{"compound": "Al(N(CH3)2)3 adsorbed on Al-terminated RuAl(100) precovered with 22.3 Ru per nm²", "system": "in-plane cell area 1.61 nm²", "method": "rev-vdW-DF2", "remark": "the program warned about an electronic state; the search may have missed a lower arrangement of the layer", "nearest-neighbour Al_ads–Ru_surf distance [Å]": 2.49, "nearest-neighbour N_ads–Ru_surf distance [Å]": 2.15, "r_max(Al–N), adsorbate-internal bonds [Å]": 1.97, "r_max(C–N), adsorbate-internal bonds [Å]": 1.48}